ZrNi4P2 (P42/mnm), neutral Ni_P, 28-atom simulation cell | r2SCAN+rVV10 | DOS within ~0.4 eV of E_F: 0.751 states/eV per atom